DFT results

At the r²SCAN+rVV10 level, an O atom (bonded to H and C; donating an H bond to O) of intact adsorbed acetic acid on Ru(0001)-(2×2) with 0.25 ML of O in hcp sites (coverage 0.99 per nm²) shows an internuclear distance of the oxygen-hydrogen bond of 1.01 Å, an internuclear distance of the oxygen-carbon bond of 1.30 Å, a H-to-acceptor separation in the H bond donated to oxygen of 1.59 Å and a z coordinate relative to the highest non-hydrogen atom of the slab without adsorbate of 2.2 Å. According to r²SCAN + spin-orbit coupling + Boltzmann transport with a constant mean free path, BTa2 (space group I4/mcm, tetragonal) (r2SCAN structure) (remark: not checked against measurements; the lattice has imaginary phonons at 295 K in one or more functionals) has a transverse orbital magnetoresistance Δρ/ρ at Bλ = 100 T nm (averaged over three axes) of 0.85 %, a transverse orbital magnetoresistance Δρ/ρ at Bλ = 1000 T nm (averaged over three axes) of 26 %, a three-axis-averaged longitudinal orbital magnetoresistance at Bλ = 100 T·nm of 0.60 % and a three-axis-averaged longitudinal orbital magnetoresistance at Bλ = 1000 T·nm of 21 %. At the PBE0-D3(BJ) level, the gas-phase reaction Al(CH3CH(CH3)O)(C2H5)2 → AlH(CH3CH(CH3)O)(C2H5) + C2H4 (remark: the same calculation in ωB97M-V missed its lab check on main-group barriers) shows an enthalpy barrier at 298 K for one step of 143.0 kJ/mol and an activation entropy ΔS‡ at 298 K, 1 bar, one step of -18 J/(mol K). At the RPBE at r²SCAN's lattice level, a Ge–N defect pair (Ge_Zr–N_O) in monoclinic O2Zr (space group P2_1/c, monoclinic) (charge +3, at a 3-fold site of O, C1 symmetry, local vibrational mode: the only one) (remark: its lab check passed, but had no case like this) shows a harmonic frequency of 970 1/cm.